Ge substitutional at the W site of freestanding single-layer 2H-WS₂ by hybrid DFT (HSE06) (remark: such sites, shapes and spins missed their lab check) => shortest Ge–S interatomic distance at charge +1 2.42 Å, Bader charge of Ge for the defect in charge state +1 1.38 e, shortest Ge–S interatomic distance at charge 0 2.38 Å, Bader charge of Ge for the defect in charge state 0 1.37 e, total magnetic moment (spin only) in charge state -1 1 μB, shortest Ge–S interatomic distance at charge -1 2.36 Å